{"compound": "Pb2AlTaO6", "space_group": "P4/mmm", "system": "+4.5% shear strain between [001] and [110]", "method": "PBE", "effective mass of electrons [mₑ]": 0.42}